{"compound": "InAlN2", "space_group": "Pna21", "system": "(010) surface", "method": "r2SCAN+rVV10", "surface energy σ [J/m^2]": 2.16}
{"compound": "NaCl-type VH", "system": "(210) facet", "method": "r²SCAN", "workfunction [eV]": 3.72}
{"compound": "AlSiCN", "space_group": "P3m1", "system": "interstitial Cu", "method": "the study of a defect (r2SCAN, against HSE06's band edges)", "energy of formation of the defect with the Fermi energy at the gap centre, in the growth limit that favours it [eV]": 4.77, "mid-gap formation enthalpy ΔH_f of the Cu interstitial (Δμ_Cu = 0 relative to the element) [eV]": 4.77}
{"compound": "YHf3O", "space_group": "Pm-3m", "system": "(211) facet", "method": "r²SCAN", "workfunction [eV]": 3.49}
{"compound": "half-Heusler TiCoSb", "method": "r²SCAN", "remark": "−2.01 eV on another face", "E_ads(S) from r2SCAN [eV]": -2.69}
{"compound": "RbV3O8", "space_group": "P21/m", "method": "DD-RSH-CAM with spin-orbit coupling", "computed bandgap [eV]": 5.06}
{"compound": "RbPbAsO4", "space_group": "Pnma", "method": "r²SCAN", "theoretical density [g/cm³]": 5.83, "energy above the convex hull of competing phases [meV/atom]": -20, "cohesive energy per atom [eV/atom]": 4.18}
{"compound": "Ti4Ni4Si7", "space_group": "I4/mmm", "method": "r²SCAN", "B_0 [GPa]": 184}
{"compound": "ScTe2", "space_group": "P-3m1", "method": "r2SCAN+rVV10", "B_0 [GPa]": 28}
{"compound": "Ni2PdTe4", "space_group": "Fd-3m", "method": "r²SCAN", "shear modulus [GPa]": 24, "E [GPa]": 65}
{"compound": "BiCu16B15Se32", "space_group": "I-4", "method": "r2SCANh", "formation energy per atom [eV/atom]": -0.20}
{"compound": "ZnGa2GeN4", "space_group": "I-42m", "method": "r²SCAN", "hydrogenic donor binding energy [meV]": 26.1, "a_B* of a hydrogen-like donor [Å]": 27.3, "static relative permittivity ε_r screening a point charge": 10.1}
{"compound": "BiPtSe", "space_group": "P213", "system": "(100) facet", "method": "r²SCAN", "workfunction [eV]": 4.50}
{"compound": "Sc2TeO6", "space_group": "P321", "system": "neutral missing scandium atom, Sc-rich conditions", "method": "r²SCAN", "formation enthalpy [eV]": 14.87}
{"compound": "KInO", "space_group": "C2/m", "system": "(31-1) facet", "method": "r2SCAN+rVV10", "remark": "about 0.9 eV less on a face of like energy", "electron affinity E_ea calculated with a semilocal XC functional [eV]": 2.16, "ionization potential (semilocal DFT) [eV]": 2.83}
{"compound": "ThNi2In", "space_group": "Fm-3m", "method": "r²SCAN", "theoretical density [g/cm³]": 10.43, "energy above the convex hull of competing phases [meV/atom]": 129, "cohesive energy per atom [eV/atom]": 4.72, "D(E_F) [per eV per atom]": 1.02}